DFT results

## a free-standing (100) film of 6 cation layers cut from non-polar orthorhombic (Pbcn) HfO2, indexed on a 4.9 × 5.7 × 5.2 Å cell, with 1 H2O taken up on each face per 30 Å² cell
r2SCAN+rVV10 results
remark: this method missed its lab check
specific surface energy (mean of both faces, relative to the crystal and free H2O at 0 K): 1.11 J/m2
total-energy change on adsorption per H<sub>2</sub>O added to the pristine slab (negative if stabilizing): -2.292 eV

## amorphous InGaZnO4, Ga atom (neighbours O at 1.81, 1.84, 1.86 and 1.91 Å; nearest metal Zn at 3.10 Å; 2.97 Å from the defect) at interstitial H (charge 0; as H on metal; nearest metals Zn at 1.6 Å, In at 2.0 Å, Zn at 2.5 Å, Zn at 2.7 Å and Ga at 3.0 Å)
HSE06 on r2SCAN geometries results
remark: a learned potential made the glass; the structure isn't a minimum in HSE06; this form is never the stable one in HSE06
local s spin magnetization inside the PAW sphere: -0.001 electrons
atomic p spin population (PAW sphere): -0.002 electrons
d component of the site-projected spin magnetisation (PAW sphere): 0.000 electrons

## silicon (100) surface in the 2×1 reconstruction with one chlorine atom bonded to each dimer atom, surface Cl atom (bonded to Si; 1.7 Å below the adsorbate-free surface's top heavy atom) beside intact adsorbed RuO4, coverage 0.85 × 10¹⁴ cm⁻²
HSE06 ΔSCF on r2SCAN+rVV10 geometries results
remark: its lab check passed, but had no case like this; at best metastable, as a reacted form is lower; a bond of the surface opens
BE(Cl 2p3/2) relative to E<sub>vac</sub> of the surface prior to adsorption (single-line experimental calibration): 204.73 eV

## the gas-phase reaction SnH3(tBu) → SnH2 + isobutane
ωB97M(2)//PBE0-D3(BJ) results
remark: not checked against measurements
one-step enthalpic barrier at 298 K: 227.1 kJ/mol

## amorphous indium gallium zinc oxide with an atomic ratio of In:Ga:Zn = 1:3:2, O atom (bonded to 2 Ga and 1 Zn; 3.40 Å from the defect) at an O vacancy (charge 0; the missing O was bonded to 3 Ga; nearest metals Ga at 1.4 Å, Ga at 1.7 Å, Ga at 2.1 Å, Ga at 3.5 Å and Ga at 3.5 Å)
HSE06 on r2SCAN geometries results
remark: such values missed their lab check; a learned potential made the glass
¹⁷O C_Q: 5.70 MHz

## gas-phase DEA reaction YCl<sub>2</sub>Br + e⁻ → YClBr + Cl⁻
PBE0-D3(BJ)//ωB97X-D3(BJ) results
remark: not checked against measurements
thermochemical reaction threshold ΔE(0 K): 1.72 eV

## (0001) surface of fluorinated α-Al<sub>2</sub>O<sub>3</sub>, 15.3 F atoms/nm², reaction AlI* + 2 F* → Al vacancy + AlF2I(g) at a top Al atom (originally bonded to 3 O and 3 F), surface area of 1.37 nm² per cell
rev-vdW-DF2//r2SCAN+rVV10 results
remark: not checked against measurements
etch product desorption energy: 2.51 eV

## orthorhombic intermetallic Cu<sub>3</sub>Al (space group #59), Cl atom occupying a Cu lattice site, the 4e Cu site, with the a axis shorter than b
LAK + defect scattering theory results
remark: not checked against measurements
orientationally averaged specific residual resistivity (dilute limit): 15.8 μΩ cm per at.%

## hcp Ru(10-10) / 6.9 Cl atoms nm⁻² / hcp Ru(10-10), written bottom/top, parallel close-packed rows
r2SCAN meta-GGA results
remark: an idealized interface
Bader charge of interlayer Cl, averaged over atoms: -0.50 e
closest Cl-Ru approach: 2.25 Å

## Cl-on-Si substitutional defect at a C11b MoSi<sub>2</sub> (112)/[1-10] symmetric tilt boundary, boundary loaded with 1.22 solute atoms per nm²
RPBE results
remark: not checked against measurements
E<sub>seg</sub> at the most stable site vs. the same site type in bulk MoSi<sub>2</sub> (negative if bound): -1.04 eV

## an isolated pair of neutral Ne and Ta atoms, lowest electronic state found, relative to the separate atoms
scalar-relativistic LDA results
remark: not checked against measurements
interatomic potential at 0.25 Å: 6969.0 eV
interatomic potential at 0.3 Å: 4481.7 eV
interatomic potential at 0.35 Å: 2968.4 eV
interatomic potential at 0.4 Å: 2043.4 eV
interatomic potential at 0.45 Å: 1453.0 eV
interatomic potential at 0.5 Å: 1055.2 eV

## splitting of chemisorbed CH<sub>2</sub>CH into adsorbed C<sub>2</sub>H<sub>2</sub> and a hydrogen adatom on Si-terminated CoSi<sub>2</sub>(111)
optB88-vdW//rev-vdW-DF2 results
remark: not checked against measurements
reaction energy relative to isolated adsorbed species, without coadsorbate interactions: -0.06 eV

## second transition state in the aqueous cleavage of the Ge-Ge bond of Ge(GeH3)(OH)2-GeH3 (a cluster model of germanium) by H2F3⁻, 3 further explicit waters, etchant at 1 mol/L, associative path; at this point: Ge-Ge breaks
ωB97M-V/SMD//B3LYP-D4 results
WBI of the Ge–Ge bond to the leaving group: 0.11
IAO charge on the central Ge atom: 1.35 e
IAO charge q(Ge) of the leaving atom: -0.37 e

## α-cristobalite SiO<sub>2</sub>(101) slab terminated by 4.9 single Si–OH groups per nm² of surface, etch step (*O)TiF3 + HF(g) + H2O(g) → *OH + H2O(g) + TiF4(g) (HF breaking the last Ti-O back bond, with H2O as the proton's relay; once the site has reacted with 2 HF; Ti in place of the reacting Si atom; the site also has a dative bond to *OH), simulation cell of 1.63 nm²
r2SCAN+rVV10 results
change in perpendicular dipole moment per cell from the starting surface to the end of the step (positive towards the vacuum, any evolved gas removed): 0.24 e Å

## unsupported (001) thin film of I41/amd anatase TiO<sub>2</sub> with a thickness of 8 metal-atom layers, bare surfaces
r2SCAN+rVV10 results
remark: not checked against measurements
effective coordination number in cation layer 1 from the surface, averaged over both faces: 4.2
effective coordination number in cation layer 2 from the surface, averaged over both faces: 6.0
effective coordination number in cation layer 3 from the surface, averaged over both faces: 6.0
effective coordination number in cation layer 4 from the surface, averaged over both faces: 6.0

## gas-phase ligand exchange InCp + Al(CH3)3 → In(CH3) + Al(CH3)2Cp
ωB97X-D3(BJ) results
ΔS‡(298 K, 1 bar) relative to separated reactants on the singlet surface: -159.7 J/(mol K)
vibrational zero-point component of Δ‡H on the singlet PES referenced to the separated reactants: 3.8 kJ/mol

## breaking of the Sn-O bond in a cluster model of SnO<sub>2</sub>, Sn(OH)<sub>3</sub>-OSn(OH)<sub>3</sub>, on reaction with F⁻ in the aqueous phase, 4 additional explicit H₂O, etchant at 1 mol L⁻¹, path starting with binding of the new group at the metal center
B3LYP-D4/C-PCM results
remark: this method missed its lab check; the metal has fewer neighbors than in many solids, so may react far more easily than its film; the metal may hold too few waters; ωB97M-V's barriers on metals are below measured ones; forms with a further bridge, which can be much lower, were left out
Gibbs free energy rise ΔG (25 °C, between the two barrier-defining points of ωB97M-V): 50.9 kJ/mol

## the gas-phase dissociative electron attachment e⁻ + AlCl2(NH2) → AlCl(NH2) + Cl⁻
ωB97M-V//ωB97X-D3(BJ) results
remark: not checked against measurements
thermochemical reaction threshold ΔE(0 K): 1.60 eV

## bond scission in SiH<sub>2</sub>Cl* yielding SiHCl* + H* on Si-terminated TiSi(210) (axes chosen so that b < c < a)
RPBE//rev-vdW-DF2 results
remark: not checked against measurements
reaction energy relative to isolated adsorbed species, without coadsorbate interactions: 0.13 eV

## bare Cu2O(111), ordered monolayer of the thiol C6HF5S (R-SH → RS* + H*, R = pentafluorophenyl, H* on a surface anion), 2.15 molecules per nm², 2 per cell
rev-vdW-DF2 results
remark: this kind of calculation missed its lab check; a non-stoichiometric surface may be more stable; includes a rearrangement of the surface
monolayer thickness (top atom of the uncoated surface to top atom of the molecules, excluding H): 4.6 Å

## amorphous indium gallium zinc oxide with an atomic ratio of In:Ga:Zn = 3:1:2, O atom (neighbours Zn at 1.97 Å (which has 4 O), In at 2.10 Å (6 O), In at 2.16 Å (5 O), In at 2.31 Å (5 O)), defect-free quenched configuration #1, spectral broadening 1 eV, measured ZnO peak used as the energy calibration standard
r2SCAN with half a core hole results
remark: such values missed their lab check; a learned potential made the glass
O K-edge onset energy (σ = 0.25 Mb): 531.56 eV
center of mass of the O K-edge XAS spectrum between 528 and 548 eV: 538.67 eV
O K-edge NEXAFS peak position (1st of 2): 533.3 eV
energy of the 2nd of 2 maxima in the oxygen K-edge X-ray absorption spectrum: 539.8 eV

## SiO<sub>2</sub>-on-silicon system with (110) substrate orientation, Si atom (bonded to 2 O at 1.64 to 1.68 Å and 2 Si at 2.35 to 2.37 Å; 2.4 Å from the defect's centre; 0.9 Å into the Si from the interface) at a Si vacancy (charge 0; 1.0 Å into the Si from the interface) in a stack
HSE06 ΔSCF results
remark: atoms' shifts narrowly missed their lab check; one small model of the interface; atoms move off their sites; the frozen core made Si's shifts 12% too large in test molecules
defect-induced shift in the Si 2p binding energy of the same atom: 1.03 eV

## CHC(O)CC(C)O_ads on molybdenum (321)
RPBE//rev-vdW-DF2 results
remark: the same calculation in rev-vdW-DF2 missed its lab check
ΔE<sub>f</sub> (vs. CH<sub>4</sub>(g), H<sub>2</sub>O(g), H<sub>2</sub>(g)): 6.13 eV

## Al at the coincidence interface of Ru(0001) with Ti-terminated TiN(111), substituting on the most compressed Ru site, one solute atom per 1.01 nm², matched at 16:13 surface cells, rotated by 13.9°, TiN strained by 0.3% and 0.3%
r2SCAN meta-GGA results
remark: not checked against measurements; an idealized interface, with no sites tried inside the TiN
E<sub>seg</sub> relative to a substitutional site in bulk Ru (negative if bound): -0.18 eV

## surface reaction CH<sub>3</sub>CH_ads → CH<sub>3</sub>_ads + CH_ads on NiSi<sub>2</sub>(111), Si termination
optB88-vdW//rev-vdW-DF2 results
remark: the same calculation in rev-vdW-DF2 missed its lab check
activation energy (E<sub>a</sub>) relative to the adsorbed reactant state: 2.05 eV

## the gas-phase ion-pair formation e⁻ + CuCl(PMe3) → Cu(PMe3)⁺ + Cl⁻ + e⁻
r2SCAN-D4//ωB97X-D3(BJ) results
remark: not checked against measurements
thermochemical reaction threshold ΔE(0 K): 6.94 eV

## reaction Ni(acac)2* → Ni(CH3C(O)CC(CH3)O)(acac)* + H* on Al/Ni-terminated NiAl(110), acac: acetylacetonate
optB88-vdW//rev-vdW-DF2 results
remark: this method puts whole depositions too far uphill
reaction energy relative to isolated adsorbed species, without coadsorbate interactions: -0.75 eV

## 4H-silicon carbide (space group #186), La atom occupying a C lattice site, 4H phase, 1×10²⁰ cm⁻³ of off-center La_C(h) in the -1 charge state, without electron-phonon scattering
PBEsol (partly with r2SCAN force constants) + T-matrix and Boltzmann transport results
remark: the same calculation in r2SCAN missed its lab check on dopants that give free carriers; the defect's scattering is probably a little low; from a small supercell, whose images affect the defect strongly
avg. phonon-defect relaxation rate 1/τ<sub>def</sub> (f = 2 THz): 5.3 ns⁻¹
avg. phonon-defect relaxation rate 1/τ<sub>def</sub> (f = 3 THz): 420 ns⁻¹
avg. phonon-defect relaxation rate 1/τ<sub>def</sub> (f = 4 THz): 300 ns⁻¹
avg. phonon-defect relaxation rate 1/τ<sub>def</sub> (f = 6 THz): 110 ns⁻¹
avg. phonon-defect relaxation rate 1/τ<sub>def</sub> (f = 8 THz): 200 ns⁻¹
avg. phonon-defect relaxation rate 1/τ<sub>def</sub> (f = 12 THz): 200 ns⁻¹

## pristine Cu(111), ordered monolayer of the carboxylic acid C12H24O2 (R-COOH → RCOO* + ½ H2, R = undecyl), 3.64 × 10¹⁴ molecules/cm², 1 per cell
optB88-vdW on rev-vdW-DF2 geometries results
remark: not checked against measurements
per-molecule reaction energy ΔE<sub>r</sub> (from the uncoated surface and gaseous reactant, ΔE<sub>r</sub> < 0 favorable): -1.88 eV

## wurtzite Al<sub>0.67</sub>Sc<sub>0.33</sub>N with substitutional Si (2.08% of cations) and substitutional C (2.08% of anions), zero stress, single Al<sub>31</sub>Sc<sub>16</sub>SiCN<sub>47</sub> SQS, monodomain state
HSE06 hybrid DFT results
remark: the same calculation in r2SCAN+rVV10 missed its lab check
d<sub>33</sub>: 22.6 pm/V
d<sub>31</sub>: -8.1 pm/V
d<sub>15</sub>: -2.1 pm/V
clamped-film piezoelectric coefficient d33,f along c: 12.27 pm/V

## the reaction Ir(MeCp)(chd)* → Ir(cyclo[C(CH2)CHCHCHCH])(chd)* + H* on Ir(111) precovered with 5.0 O per nm², 1.61 nm² cell, chd: 1,3-cyclohexadiene
harmonic transition-state theory on rev-vdW-DF2 results
remark: this method missed its lab check on clean surfaces' barriers; any barrier to entering the layer is left out; may be too fast, as any rise to the separated fragments isn't counted
log10 of the reactive sticking probability at 300 °C, assuming no blocking by the layer: -0.1

## CuAu-I ordered In<sub>0.5</sub>Ga<sub>0.5</sub>As (space group #115), antisite As on the Ga sublattice, chemically ordered alloy, most stable configuration at every charge state
HSE06 hybrid DFT results
remark: not checked against measurements
transition level ε(0/+) measured from the VBM: 0.56 eV
∂(ε(+1/0) − E<sub>VBM</sub>)/∂P: 14 meV/GPa
pressure coefficient of the (+1/0) transition level relative to the conduction band, as depth below the CBM: 89 meV/GPa